| formula | case | theory | remark | result |
|---|---|---|---|---|
| a-InGaZnO₄ (6.9 OH/nm²) | band of the Ga-O stretch of OH bonded to Ga (one mode per cell) at the reacting site after the step O-H* + SiMe3(NMe2) → O-SiMe3* + HNMe2, lateral cell size 1.2 nm² | DFT-PBEsol | not checked against measurements; one small patch, and a learned potential made the glass; the product may have lower forms; rough, from few k-points | I_IR per cell (in-plane, x + y) 100 km/mol |
| OH/NH-terminated β-Si₃N₄(0001) (6.0 OH nm⁻², 6.0 NH nm⁻²) | band of the Si-O stretch of OH bonded to Si (2 modes per cell) at the reacting site before the step O-H* + SiMe3(NMe2) → O-SiMe3* + HNMe2, lateral cell size 1.5 nm² | rev-vdW-DF2 | not checked against measurements | out-of-plane IR intensity per cell 80 km/mol |
| α-cristobalite SiO2(101) with 4.9 single silanols per nm² | band of the Si-O stretch of OH bonded to Hf and Si (one mode per cell) at the reacting site after the step O-HfCl3* + glycol → O-HfCl2(OCH2CH2OH)* + HCl (earlier: HfCl4 binds at O-H and loses Cl as HCl), 1.6 nm² cell | rev-vdW-DF2 | not checked against measurements; the product may have lower forms | out-of-plane IR intensity per cell 35 km/mol |
| clean Si(001)-(2×1) surface | band of the Si-B stretch of BH2 bonded to Si and Sn (one mode per cell) at the reacting site after the step BH3(g) → BH2* + H* (at the two atoms of one dimer (bare Si and bare Sn)), lateral cell size 2.4 nm² | r2SCAN+rVV10 | not checked against measurements; the product may have lower forms | out-of-plane IR intensity per cell 0.5 km/mol |
| bare Ru(0001) | band of the skeletal bend at N bonded to two C, Ru and Ta (mixed with the skeletal bend at Ta bonded to four N and three Ru; the lower in wavenumber of 2 such; 3 modes per cell) at the reacting site after the step Ta(NMe2)5 → Ta(NMe2)4* + NMe2*, 1.0 nm² cell | DFT-PBEsol | not checked against measurements; another conformer than in r2SCAN+rVV10; the product may have lower forms | out-of-plane IR intensity per cell 3.1 km/mol |
| hydroxylated α-Al2O3(0001), with 15.3 bridging OH per nm² | band of the Al-O stretch of OH bonded to two Al (the higher in wavenumber of 2 such; one mode per cell) at the reacting site after the step O-SiMe3* + TiCl4 → O-TiCl3* + SiMe3Cl (earlier: SiMe3(NMe2) binds at O-H and loses NMe2 as HNMe2), 1.4 nm² cell | DFT-PBEsol | not checked against measurements; the product may have lower forms; less sure, as it couples to atoms that were held; rough, from few k-points | I_IR per cell (in-plane, x + y) 100 km/mol |
| bare Mo(110) | band of the rock of CH3 bonded to In (2 modes per cell) at the reacting site after the step InMe3 → InMe2* + Me*, 1.1 nm² cell | rev-vdW-DF2 | not checked against measurements; the product may have lower forms | out-of-plane IR intensity per cell 0.6 km/mol |
| bare monoclinic HfO2(-111) | band of the symmetric C-H stretch of CH3 bonded to N (the higher in wavenumber of 2 such; 2 modes per cell) at the reacting site after the step SiMe2(NMe2)2 → SiMe2(NMe2)* + NMe2*, 1.3 nm² cell | DFT-PBEsol | not checked against measurements; the product may have lower forms; rough, from few k-points | I_IR per cell (in-plane, x + y) 39 km/mol |
| otherwise H-covered Ge(001)-2×1, with its top layer of Si | band of the Si-H stretch of SiH bonded to two Ge (one mode per cell) at the reacting site after the step Cl* + H* → HCl(g) (with both atoms from the first of two neighbouring top atoms that aren't dimerised (SiH-Cl and SiH-H); each site atom also has an outer H), 2.6 nm² cell | r2SCAN+rVV10 | not checked against measurements; the product may have lower forms | out-of-plane IR intensity per cell 17 km/mol |